Computed values

laitakarite (Bi4Se3) in R-3m, holes
functional: HSE06+SOC
highest power factor over relaxation time (300 K): 5.2 ×10¹⁰ W/(m K² s)

CuP10 in P-1, electrons
functional: HSE06+SOC
highest power factor over relaxation time (900 K): 27 ×10¹⁰ W/(m K² s)

SrTiO3 (strontium titanate) in P21/m, electrons
functional: HSE06+SOC
remark: The electrons are so heavy that they may hop rather than move in bands, which the calculation assumes
highest power factor over relaxation time (300 K): 8.6 ×10¹⁰ W/(m K² s)
highest power factor over relaxation time (600 K): 13 ×10¹⁰ W/(m K² s)
highest power factor over relaxation time (900 K): 15 ×10¹⁰ W/(m K² s)

Ba4P2O in Cmce, holes
functional: r²SCAN+SOC
remark: The undoped crystal's own electrons and holes change the coefficient by 10 μV/K or more up to 10¹⁸ per cm³ at 900 K, and the second set's often at heavier doping and lower temperature too. Those values hang on the gap, and on giving electrons and holes the same relaxation time. r2SCAN usually makes a gap too narrow. HSE06 gives these bands a gap of 1.58 eV
highest power factor over relaxation time (900 K): 35 ×10¹⁰ W/(m K² s)

YP5 (yttrium pentaphosphide) in P21/m, electrons
functional: r²SCAN+SOC
remark: The undoped crystal's own electrons and holes change the coefficient by 10 μV/K or more up to 10¹⁹ per cm³ at 600 K and up to 10¹⁹ at 900 K, and the second set's often at heavier doping and lower temperature too. Those values hang on the gap, and on giving electrons and holes the same relaxation time. r2SCAN usually makes a gap too narrow. HSE06 gives these bands a gap of 0.70 eV
highest power factor over relaxation time (with a coefficient of at least 100 microvolt per K, 900 K): 21 ×10¹⁰ W/(m K² s)

Sb2Se2S in R-3m, electrons
functional: r²SCAN+SOC
remark: The undoped crystal's own electrons and holes change the coefficient by 10 μV/K or more up to 10¹⁸ per cm³ at 300 K, up to 10¹⁹ at 600 K and up to 10¹⁹ at 900 K, and the second set's often at heavier doping and lower temperature too. Those values, of which some even have their sign reversed, hang on the gap, and on giving electrons and holes the same relaxation time. r2SCAN usually makes a gap too narrow. HSE06 gives these bands a gap of 0.18 eV
highest power factor over relaxation time (600 K): 9.0 ×10¹⁰ W/(m K² s)
highest power factor over relaxation time (900 K): 26 ×10¹⁰ W/(m K² s)

SrBe3O4 in P-62c, holes
functional: HSE06+SOC
highest power factor over relaxation time (900 K): 46 ×10¹⁰ W/(m K² s)

WMoS4 in P-3m1, holes
functional: HSE06+SOC
highest power factor over relaxation time (300 K): 3.7 ×10¹⁰ W/(m K² s)
highest power factor over relaxation time (600 K): 12 ×10¹⁰ W/(m K² s)
highest power factor over relaxation time (900 K): 23 ×10¹⁰ W/(m K² s)

BiSbTe3 in P2/m, electrons
functional: r²SCAN+SOC
remark: The undoped crystal's own electrons and holes change the coefficient by 10 μV/K or more up to 10¹⁹ per cm³ at 300 K, up to 10¹⁹ at 600 K and up to 10²⁰ at 900 K, and the second set's often at heavier doping and lower temperature too. Those values, of which some even have their sign reversed, hang on the gap, and on giving electrons and holes the same relaxation time. r2SCAN usually makes a gap too narrow. HSE06 gives these bands a gap of 0.12 eV
highest power factor over relaxation time (with a coefficient of at least 100 microvolt per K, 300 K): 6.5 ×10¹⁰ W/(m K² s)

Bi4Te3S3 in R3m, holes
functional: r²SCAN+SOC
remark: The undoped crystal's own electrons and holes change the coefficient by 10 μV/K or more up to 10¹⁹ per cm³ at 300 K, up to 10²⁰ at 600 K and up to 10²⁰ at 900 K, and the second set's often at heavier doping and lower temperature too. Those values, of which some even have their sign reversed, hang on the gap, and on giving electrons and holes the same relaxation time. r2SCAN usually makes a gap too narrow. HSE06 gives these bands a gap of 0.03 eV
highest power factor over relaxation time (with a coefficient of at least 100 microvolt per K, 600 K): 7.9 ×10¹⁰ W/(m K² s)

MgZn4Te5 in P3m1, electrons
functional: HSE06+SOC
highest power factor over relaxation time (with a coefficient of at least 100 microvolt per K, 300 K): 1.5 ×10¹⁰ W/(m K² s)
highest power factor over relaxation time (with a coefficient of at least 100 microvolt per K, 600 K): 9.3 ×10¹⁰ W/(m K² s)

CsSnPS4 in Pnma, electrons
functional: HSE06+SOC
highest power factor over relaxation time (300 K): 18 ×10¹⁰ W/(m K² s)
highest power factor over relaxation time (600 K): 29 ×10¹⁰ W/(m K² s)
highest power factor over relaxation time (900 K): 38 ×10¹⁰ W/(m K² s)

hexagonal GST-147 in P-3m1, holes
functional: HSE06+SOC
highest power factor over relaxation time (300 K): 16 ×10¹⁰ W/(m K² s)
highest power factor over relaxation time (600 K): 30 ×10¹⁰ W/(m K² s)
highest power factor over relaxation time (900 K): 40 ×10¹⁰ W/(m K² s)

Na2P2S6 in P21/m, electrons
functional: HSE06+SOC
highest power factor over relaxation time (600 K): 15 ×10¹⁰ W/(m K² s)
highest power factor over relaxation time (900 K): 16 ×10¹⁰ W/(m K² s)

Cs2LiNbS4 in P-1, holes
functional: r²SCAN+SOC
highest power factor over relaxation time (900 K): 28 ×10¹⁰ W/(m K² s)

AgSnAsTe3 in P21/m, holes
functional: HSE06+SOC
highest power factor over relaxation time (300 K): 22 ×10¹⁰ W/(m K² s)
highest power factor over relaxation time (600 K): 36 ×10¹⁰ W/(m K² s)
highest power factor over relaxation time (900 K): 47 ×10¹⁰ W/(m K² s)

Cs2Cd(SeO3)2 in R-3m, holes
functional: HSE06+SOC
remark: The holes are so heavy that they may hop rather than move in bands, which the calculation assumes
highest power factor over relaxation time (300 K): 23 ×10¹⁰ W/(m K² s)
highest power factor over relaxation time (600 K): 23 ×10¹⁰ W/(m K² s)
highest power factor over relaxation time (900 K): 21 ×10¹⁰ W/(m K² s)

AlVO4 (aluminum vanadate) in P-1, holes
functional: HSE06+SOC
remark: The holes are so heavy that they may hop rather than move in bands, which the calculation assumes
highest power factor over relaxation time (600 K): 7.3 ×10¹⁰ W/(m K² s)
highest power factor over relaxation time (900 K): 7.9 ×10¹⁰ W/(m K² s)

Mg2AuAlSe4 in I-42m, holes
functional: HSE06+SOC
highest power factor over relaxation time (300 K): 24 ×10¹⁰ W/(m K² s)
highest power factor over relaxation time (600 K): 31 ×10¹⁰ W/(m K² s)
highest power factor over relaxation time (900 K): 37 ×10¹⁰ W/(m K² s)

BaZnSi in P63/mmc, holes
functional: r²SCAN+SOC
remark: The undoped crystal's own electrons and holes change the coefficient by 10 μV/K or more up to 10²¹ per cm³ at 300 K, up to 10²¹ at 600 K and up to 10²¹ at 900 K, and the second set's often at heavier doping and lower temperature too. Those values, of which some even have their sign reversed, hang on the overlap, and on giving electrons and holes the same relaxation time. r2SCAN can close a real gap. HSE06 gives these bands no gap
highest power factor over relaxation time (300 K): 0.15 ×10¹⁰ W/(m K² s)

Cu2ZnSnSe4 (CZTSe) in I-42m, holes
functional: HSE06+SOC
highest power factor over relaxation time (with a coefficient of at least 100 microvolt per K, 300 K): 7.2 ×10¹⁰ W/(m K² s)
highest power factor over relaxation time (with a coefficient of at least 100 microvolt per K, 600 K): 35 ×10¹⁰ W/(m K² s)

ZnS (zinc sulfide) in P3m1, electrons
functional: HSE06+SOC
highest power factor over relaxation time (300 K): 1.8 ×10¹⁰ W/(m K² s)
highest power factor over relaxation time (600 K): 4.7 ×10¹⁰ W/(m K² s)
highest power factor over relaxation time (900 K): 8.1 ×10¹⁰ W/(m K² s)

Ca4Cu3Zn2P5 in P63/mmc, electrons
functional: r²SCAN+SOC
remark: The undoped crystal's own electrons and holes change the coefficient by 10 μV/K or more up to 10¹⁹ per cm³ at 300 K, up to 10²⁰ at 600 K and up to 10²⁰ at 900 K, and the second set's often at heavier doping and lower temperature too. Those values, of which some even have their sign reversed, hang on the gap, and on giving electrons and holes the same relaxation time. r2SCAN usually makes a gap too narrow. HSE06 gives these bands a gap of 0.59 eV
highest power factor over relaxation time (300 K): 11 ×10¹⁰ W/(m K² s)
highest power factor over relaxation time (600 K): 37 ×10¹⁰ W/(m K² s)
highest power factor over relaxation time (900 K): 62 ×10¹⁰ W/(m K² s)

Ba9Ge4O in I4/m, holes
functional: r²SCAN+SOC
remark: The undoped crystal's own electrons and holes change the coefficient by 10 μV/K or more up to 10¹⁸ per cm³ at 300 K, up to 10²⁰ at 600 K and up to 10²⁰ at 900 K, and the second set's often at heavier doping and lower temperature too. Those values, of which some even have their sign reversed, hang on the gap, and on giving electrons and holes the same relaxation time. r2SCAN usually makes a gap too narrow. HSE06 gives these bands a gap of 0.39 eV
highest power factor over relaxation time (300 K): 14 ×10¹⁰ W/(m K² s)
highest power factor over relaxation time (600 K): 23 ×10¹⁰ W/(m K² s)
highest power factor over relaxation time (900 K): 27 ×10¹⁰ W/(m K² s)